First-principles data

crystal, symmetry, method, calculated band gap [eV]
Ca2RuGaN, P4/mmm, r2SCAN+SOC, 0.00